Calculated properties

- clean Ru(0001) surface, reaction HfCp(NMe2)3 → Hf(C5H5)(NMe2)2* + NMe2* (HfCp(NMe2)3 = (cyclopentadienyl)tris(dimethylamido)hafnium) at a full inhibitor layer of pyridine (bound by pyridine → pyridine*; 2.5 per nm²), 1.57 nm² supercell, gas pressure 10 Pa: transition-state theory on optB88-vdW//r²SCAN+rVV10 (remark: not checked against measurements; the inhibitors move aside, over an unknown barrier; the product can fall back, so it assumes a further step that takes 1 s; with estimated vibrations) log10 of the net rate per site in s⁻¹, ignoring competing reactions (150 °C) -15.4, log10 of the net rate per site in s⁻¹, ignoring competing reactions (250 °C) -16.4, log10 of the net rate per site in s⁻¹, ignoring competing reactions (350 °C) -17.0